* SrNiGe<sub>2</sub> (space group #65), (100) surface, 10.3 Å thick film: DFT-PBEsol surface energy 0.97 J m-2
* TiTaW (space group #156), (11-20) surface, 4.5 Å thick film: DFT-r2SCAN surface energy 2.62 J m-2
* CaMgSb<sub>2</sub> (space group #59), (100) surface, 6.5 Å thick film: DFT-r2SCAN surface energy 0.85 J m-2
* LiScIrSb (space group #216), (110) surface, 9.0 Å thick film: DFT-HSE06 (remark: doubtful: it includes the strain energy of another functional's geometry) surface energy 1.21 J m-2
* MgSc4AgZn2 (space group R-3m), (11-20) surface, 4.8 Å film: DFT-PBEsol surface energy 1.32 J m-2
* NiCuSb<sub>2</sub> (space group #164), (10-10) surface, 14.0 Å thick film: DFT-r2SCAN surface energy 0.72 J m-2
* CrB4 (space group Pnnm), (001) surface, 4.2 Å film: BEEF-vdW (remark: doubtful: it includes the strain energy of another functional's geometry) surface energy 3.36 J m-2
* CsCl-type CsH, (110) surface, 10.5 Å thick film: DFT-r2SCAN surface energy 0.20 J m-2
* ScNiSi3 (space group Cmmm), (100) surface, 5.7 Å film: SevenNet-0 (machine-learned potential) surface energy 1.23 J m-2
* Ga<sub>3</sub>BN<sub>2</sub>P<sub>2</sub> (space group #156), (11-20) surface, 8.3 Å thick film: WC (remark: doubtful: it includes the strain energy of another functional's geometry) surface energy 0.61 J m-2
* Np2Ni2In (space group P4/mbm), (100) surface, 3.5 Å film: DFT-r2SCAN (remark: not the ground state; doubtful: it includes the strain energy of another functional's geometry) surface energy 1.21 J m-2
* HfZrMoZn (space group #216), (110) surface, 9.3 Å thick film: optB86b-vdW (remark: doubtful: it includes the strain energy of another functional's geometry) surface energy 2.04 J m-2